Computed values

[r2SCAN+rVV10] a-Y2O3, reaction Y-O + HF → Y-F + H-O of one molecule with one Y-O bond, one scissile bond of 2.18 Å chosen for a low-energy product, 6 O around the attacked Y, 3 Y around the leaving O at 98° and 110° to the scissile bond (remark: a learned potential made the glass): calculated HOMO–LUMO gap at Γ of the initial molecule-free cell = 4.14 eV
[transition-state theory on rev-vdW-DF2//r2SCAN+rVV10] amorphous HfO2 with 6.7×10¹⁴ OH/cm², reaction [CH3O3S]* + HfCl4 → Cl* + [CH3O3S]HfCl3* at a full inhibitor layer of methanesulfonic acid (bound by MeSO3H + OH* → CH3SO3* + H2O; 4.2 per nm²), less one molecule per cell,, 1.19 nm² periodic slab, gas held at 10 Pa (remark: not checked against measurements; one patch of a glass that a learned potential made; other bonds change too; the product can fall back, so it assumes a further step that takes 1 s; the reference layer relaxed to a lower form; with estimated vibrations): log10(r_net / s⁻¹) per site at 150 °C, competing reactions neglected = -8.1, log10(r_net / s⁻¹) per site at 250 °C, competing reactions neglected = -9.1, log10(r_net / s⁻¹) per site at 350 °C, competing reactions neglected = -9.8
[PBEsol ΔSCF on r2SCAN+rVV10 geometries] pristine (0001) facet of α-phase Al2O3, Ta atom (in C8H24N4Ta; bonded to 4 N, and to O of the surface) of reacted Ta(NMe2)5 (split into C8H24N4Ta (on Al and O) and C2H6N (on Al)), θ = 0.73 nm⁻² (remark: not checked against measurements; other products may be lower; less sure, as electrons probably drifted into a level that the hole pulls down; less sure for a transition metal in a compound): core-level Ta 4f7/2 binding-energy shift (relative to Ta bonded to 5 N in gaseous Ta(NMe2)5) = 1.56 eV
[GGA-PBEsol] otherwise H-covered Si(110), band of the bend of SiH bonded to Ge and two Si (2 modes per cell) at the reacting site after the step SiH2Cl* → SiH* + HCl(g) (at two bonded surface atoms (Ge-SiH2Cl and Ge-H)), 1.3 nm² cell (remark: not checked against measurements; the product may have lower forms; rough, from few k-points): sum of the two in-plane components of the infrared intensity per cell = 750 km/mol